Computed values

| Formula | System | Functional | Average distance between the defect B atom and 3 neighboring C atoms [Å] |
|---|---|---|---|
| diamond (carbon) | (Al_C + B_C) complex, almost C_3v-symmetric defect with charge +1 | PBEsol at r2SCAN's lattice | 1.523 |